Computed values

Crystal  Symmetry  Case  Functional  Remark  Result
clean Mo(110) surface  -  surface Mo atom (bonded to 10 Mo, and to Ti and Cl of the adsorbate; level with the adsorbate-free surface's top heavy atom; one of 3 alike) beside the adsorbed product of the step TiCl4 → TiCl3* + Cl*, coverage 0.89 per nm²  r2SCAN on r2SCAN+rVV10 geometries  the product may have lower forms  Mo Bader charge (ground state) -0.04 e; Bader atomic charge q(Mo) in the core-hole final state, hole charge counted -0.49 e; spread of the Mo 3d5/2 initial-state shifts across like atoms (highest minus lowest) 0.34 eV
gaseous Ni(CO)3(thf)⁻  -  doublet, in loosely held pieces, anion of: tricarbonyl(tetrahydrofuran)nickel  ωB97X-D3(BJ)  -  Hirshfeld charge on Ni -0.18 e; Hirshfeld spin density on Ni 0.09
P42/nmc tetragonal HfO2, Ca on 3.12% of cation sites, compensating O vacancies on 1.56% of O sites  -  clamped to the polar phase's (111) plane at -3% biaxial strain, in its own lowest orientation, one quasi-random Hf31CaO63 cell  PBEsol  not checked against measurements; the tetragonal cell is distorted, and is tetragonal only on average  shortest cell edge in the pseudocubic setting 5.111 Å; intermediate pseudocubic lattice constant 5.114 Å; length of the longest pseudocubic cell edge 5.245 Å
Si-O scission by HF with HOAc (aqueous, SiO2 modeled as the cluster SiF3-OSiH3)  -  3 further explicit waters, etchant at 1 mol/L, its parts already together, associative path  ωB97M-V/SMD//B3LYP-D4  this method missed its lab check  gas-phase electronic energy component of the Gibbs free energy of activation at 25 °C 1.7 kJ/mol; continuum solvation contribution to the Gibbs energy of activation at 25 °C 34.0 kJ/mol; zero-point correction to the Gibbs free energy barrier at 25 °C -5.7 kJ/mol; ΔH‡_thermal (25 °C, excl. ZPE) 0.2 kJ/mol; entropic contribution (−TΔS‡) to the Gibbs free energy of activation at 25 °C -2.2 kJ/mol
wurtzite GaN  P63mc  Ru on Ga's site, charge +1, no free-carrier scattering, 1e20 defects/cm³, averaged over directions  r2SCAN + T-matrix and Boltzmann transport  this method missed its lab check on dopants that give free carriers; the defect's scattering is probably a little low  lattice thermal conductivity at room temperature with defect scattering from force-constant changes only 170 W m⁻¹ K⁻¹
reaction RhCp(CO)* → Rh(CO)* + (Cp)* on Al/Rh-terminated RhAl(110)  -  -  RPBE//rev-vdW-DF2  this method puts whole depositions too far uphill  energy change of the surface reaction, each species adsorbed on its own 0.77 eV
reaction CH3C(CH2)CH2* → tmm* + H* on Mo/N-terminated β-Mo2N(001)  -  tmm: trimethylenemethane  r2SCAN+rVV10//rev-vdW-DF2  not checked against measurements; the program warned about an electronic state  energy change of the surface reaction, each species adsorbed on its own -0.53 eV
amorphous indium-zinc oxide (1:1 In:Zn)  -  Zn atom (bonded to 5 O; to 4 O without the defect; 3.07 Å from the defect) at an O vacancy (charge +2; the missing O was bonded to 2 In and 2 Zn; nearest metals Zn at 2.3 Å, In at 2.5 Å, In at 2.7 Å, Zn at 3.1 Å and Zn at 3.2 Å)  LAK on r2SCAN geometries  such values missed their lab check; a learned potential made the glass  QCC C_Q for Zn-67 13.5 MHz
clean Si(001)-2×1 terminated by a monolayer of Ge  -  reaction Si (second layer) + Ge (top layer) → Si (top layer) + Ge (second layer) (direct exchange between the top two layers; the two bonded atoms swap places directly, with no adatom or vacancy to help), 2.36 nm² cell  transition-state theory on rev-vdW-DF2//r2SCAN+rVV10  not checked against measurements  log10 of the rate coefficient for crossing the barrier, in s⁻¹, at 400 °C 3.0; log10 of the rate coefficient for crossing the barrier, in s⁻¹, at 600 °C 5.4; log10 of the rate coefficient for crossing the barrier, in s⁻¹, at 800 °C 7.0; log10 of the rate coefficient for crossing the barrier, in s⁻¹, at 1000 °C 8.0
aqueous cleavage of the Si-O bond of Si(OH)-O at a corner of the prism Si6O9, on the edge between its two triangles, whose other corners bear H (a cluster model of SiO2) by F⁻  -  3 further explicit waters, etchant at 1 mol/L, associative path  ωB97M-V/SMD//B3LYP-D4  this method missed its lab check  gas-phase electronic energy component of the Gibbs free energy of activation at 25 °C -116.2 kJ/mol; continuum solvation contribution to the Gibbs energy of activation at 25 °C 97.5 kJ/mol; zero-point correction to the Gibbs free energy barrier at 25 °C 14.6 kJ/mol; ΔH‡_thermal (25 °C, excl. ZPE) -4.7 kJ/mol; entropic contribution (−TΔS‡) to the Gibbs free energy of activation at 25 °C 67.8 kJ/mol
CFClI⁻ + F dissociation channel of isolated CF2ClI⁻  -  -  ωB97M-V//ωB97X-D3(BJ)  not checked against measurements  0 K dissociation energy 3.95 eV
gas-phase dissociation SnH2Me⁺ → SnH2⁺ (as loosely held pieces) + CH3  -  -  ωB97M-V//ωB97X-D3(BJ)  not checked against measurements  0 K dissociation energy 2.38 eV
amorphous In-Zn oxide (In:Zn = 1:2)  -  Zn atom (neighbours O at 1.91, 1.91 and 1.95 Å; H at 1.83 Å; nearest metal In at 3.00 Å; 1.83 Å from the defect) at an O vacancy holding one H (charge +1; as H on metal; the missing O was bonded to 2 In and 2 Zn; nearest metals Zn at 1.9 Å, In at 2.1 Å, In at 2.3 Å, Zn at 2.9 Å and Zn at 3.5 Å)  r2SCAN  not checked against measurements; a learned potential made the glass; without the cell's charged background, about 0.2 eV higher per unit of positive charge; with the core hole its sign may differ  initial-state ΔBE(Zn 1s) vs. the Zn mean in the defect-free film 0.59 eV; initial-state chemical shift of the Zn 1s XPS binding energy from the same atom's defect-free value 0.64 eV
diamond-cubic Ge  No. 227  copper interstitial, with the pure elements as reservoirs  rev-vdW-DF2 with HSE06 band edges  an unsure finite-size correction; a lower state may be missing; not checked against measurements  formation energy with the Fermi level at midgap 1.84 eV; energetically most favorable charge state, Fermi level halfway between VBM and CBM 1 e
amorphous In-Ga oxide (In:Ga = 1:1)  -  In atom (bonded to 6 O; 3.91 Å from the defect) at an O vacancy (charge +2; the missing O was bonded to 1 In and 2 Ga; nearest metals Ga at 1.7 Å, Ga at 1.8 Å, In at 2.1 Å, Ga at 3.0 Å and Ga at 3.2 Å)  r2SCAN  such values missed their lab check, which had only other elements; a learned potential made the glass  ¹¹⁵In quadrupolar coupling constant C_Q 274 MHz; η (EFG) 0.51
methylated amorphous SiO2 with 2.8 × 10¹⁴ Si-CH3/cm² and 1.4 × 10¹⁴ OH/cm² (SiOCH model)  -  reaction [C2H3O2]* + RuCp2 → C5H5* + [C2H3O2]Ru(C5H5) (RuCp2 = bis(cyclopentadienyl)ruthenium) at a full inhibitor layer of acetic acid (bound by AcOH + OH* → C2H3O2* + H2O; 0.7 per nm²), 1.45 nm² cell  ωB97M-V//r2SCAN+rVV10  not checked against measurements; one patch of a glass that a learned potential made; the slab may have a lower form  overall energy change of reaction from isolated reactants to isolated products 2.85 eV
dissociative electron attachment to gas-phase TaH2Cl yielding TaHCl⁻ + H  -  -  PBE0-D3(BJ)//ωB97X-D3(BJ)  not checked against measurements; a ground state's spin is unsure  thermodynamic threshold energy at 0 K 1.95 eV
tetragonal HfO2 (P42/nmc) with cation sites 12.5% occupied by P and 3.12% vacant as charge compensation  -  stress-free, one quasi-random Hf27P4O64 cell  r2SCAN+rVV10  this method missed its lab check; the tetragonal cell is distorted, and is tetragonal only on average  energy difference from the monoclinic phase, E − E_monoclinic -6.0 meV per formula unit
aqueous cleavage of the Si-O bond of Si(OH)-O at a corner of the cube Si8O12, whose other corners bear H (a cluster model of SiO2) by OH⁻  -  3 further explicit waters, etchant at 1 mol/L, associative path  ωB97M-V/SMD//B3LYP-D4  this method missed its lab check  Gibbs energy of activation at 25 °C taken as the largest increase from the reactants or any preceding minimum 68.0 kJ/mol; decadic logarithm of the Eyring–Polanyi rate per bond in s⁻¹ at 25 °C with etchant at 1 mol dm⁻³ 0.9; Eyring log(k2/M⁻¹ s⁻¹) per bond at 25 °C and infinite dilution 4.5
diamond cubic Si  -  tin on a lattice site complexed with a nitrogen interstitial, charge -1, atom: Sn with 4 Si at 2.55 to 2.61 Å, part of the defect  HSE06 ΔSCF on r2SCAN geometries  such values missed their lab check, which had only other elements; one k-point can split like atoms by about 0.3 eV  Sn 3d XPS chemical shift vs. Sn on the Si site (q = 0) -0.08 eV
a 4-atom Al cluster on bare MgO(100)  -  unreacted with the surface  r2SCAN+rVV10  this method missed its lab check  energy of the heaped or upright form less the flat-lying form 0.75 eV
bixbyite In2O3  No. 206  vacancy-assisted diffusion of substitutional calcium on indium sites, path: the lowest for long-range travel, charge -4  PBEsol  the pair may not be bound; a rival form or path lies close; not checked against measurements  lowest principal value of the elastic dipole difference, saddle point minus orientation-averaged ground state (positive = expansive) -7.6 eV; middle eigenvalue of ΔP = P_saddle − ⟨P_ground state⟩, with ⟨ ⟩ the average over orientations (positive for lattice expansion) 1.5 eV; highest principal value of the activation elastic dipole tensor (saddle point minus orientation-averaged ground state, positive for expansion) 4.2 eV
orthorhombic Bi3Ba2  No. 71  r2SCAN structure, axes a < b < c  r2SCAN + SOC + Boltzmann transport with a constant mean free path  not checked against measurements; without dispersion, so weakly bound layers or chains may lie too far apart  orbital MR (B ⊥ I, Bλ = 100 T nm, three-axis average) 1.1 %; orbital MR (B ⊥ I, Bλ = 1000 T nm, three-axis average) 28 %; relative resistivity change from orbital motion in a longitudinal magnetic field, averaged over three axes at Bℓ = 100 T nm 0.61 %; relative resistivity change from orbital motion in a longitudinal magnetic field, averaged over three axes at Bℓ = 1000 T nm 13 %
α-AlF3(01-12) decorated with a single added AlF3 unit  -  ligand transfer F* + Sn(acac)2 → acac* + SnF(acac), which hands acac to the added Al atom (originally bonded to 5 F), 1.92 nm² cell  ωB97M-V//r2SCAN+rVV10  not checked against measurements  adsorption energy E_ads prior to reaction, with negative values for exothermic adsorption -0.68 eV; energy of the adsorbed products relative to the separated reactants, before desorption -2.15 eV; ΔE_rxn (separated reactants → separated products, lowest-energy surface configuration found) -1.08 eV
Zr(NEtMe)4 adsorbed on amorphous InGaZnO4 with 6.9 OH per nm²  -  coverage 0.43 per nm², intact  r2SCAN+rVV10  not checked against measurements; one small patch, and a learned potential made the glass; the surface is metastable, as it has a lower form; at best metastable, as a reacted form is lower in r2SCAN+rVV10  electronic adsorption energy ΔE_ads, exothermic negative -2.32 eV
polar orthorhombic (Pca21) Hf0.5Zr0.5O2 with Y on 6.25% of the cation sites, Ce on 3.12% of the cation sites and compensating vacancies on 1.56% of the O sites  -  stress-free, one quasi-random Zr15Hf14Y2CeO63 cell, single domain, axis 1 the long one and 3 along the polarization as counted from fluorite  LDA  not checked against measurements  elastic stiffness constant C11 388 GPa; elastic stiffness constant C22 388 GPa; elastic stiffness constant C33 381 GPa; elastic stiffness constant C23 134 GPa; elastic stiffness constant C13 136 GPa; elastic stiffness constant C12 164 GPa
gaseous RuO(OH)  -  name: hydroxooxoruthenium  ωB97X-D3(BJ)  a ground state's spin is unsure  shortest Ru–O bond length (central atom to ligand) 1.618 Å; max. central atom-ligand distance d(Ru-O) 1.825 Å; O-Ru-O bond angle 159 °
hydroxylated α-Al2O3(0001), with 15.3 bridging OH per nm²  -  O atom (in C2H6AlO3; bonded to O and Al; accepting an H bond from O) of the adsorbed product of the step O-AlMe2* + O3 → O-AlMe(OOOMe)* (earlier: AlMe3 monomer binds at O-H and loses Me as CH4), coverage 0.73 per nm²  r2SCAN ΔSCF on r2SCAN+rVV10 geometries  its lab check passed, but had no case like this; the product may have lower forms  EB(O 1s) (adsorbate-free surface E_vac = 0, calibrated to one experimental line) 535.92 eV; O 1s CLS relative to the substrate component 1.68 eV; O 1s CLS in the initial-state approximation, relative to the substrate peak 1.47 eV; ΔBE_final(O 1s) vs. substrate peak 0.21 eV
loss of one B atom from adsorbed BBB to the surface, forming B2* and B*, on Si-terminated WSi2(112) in the tetragonal phase  -  -  RPBE//rev-vdW-DF2  the surface itself rearranges; a lower path, on which other bonds change too, may exist; only an estimate, as no saddle converged  activation barrier relative to the adsorbed reactant 1.18 eV
the gas-phase dissociative electron attachment e⁻ + SiPhCl3 → SiPhCl2⁻ + Cl  -  -  ωB97M-V//ωB97X-D3(BJ)  not checked against measurements  thermodynamic threshold energy at 0 K 2.36 eV
In-Ga-Zn oxide (amorphous, 2:1:1 metal atomic ratio)  -  In atom (neighbours O at 2.13, 2.16, 2.22, 2.24, 2.25, 2.28 and 2.45 Å; nearest metal Ga at 3.00 Å; 3.58 Å from the defect) at an O vacancy holding one H (charge 0; as H on metal; the missing O was bonded to 3 In and 1 Ga; nearest metals In at 1.8 Å, In at 2.4 Å, Ga at 2.5 Å, In at 3.5 Å and In at 3.6 Å)  HSE06 on r2SCAN geometries  a learned potential made the glass; this form is never the stable one in HSE06  l = 0 component of the spin population in the atom's PAW augmentation sphere 0.003 electrons; p component of the local spin magnetization in the PAW sphere 0.002 electrons; d-orbital spin population in the atom's PAW sphere 0.001 electrons
gas-phase ion-pair formation e⁻ + Ga(tBu) → Ga⁺ + tBu⁻ + e⁻  -  -  ωB97M-V//ωB97X-D3(BJ)  not checked against measurements  thermodynamic threshold energy at 0 K 8.18 eV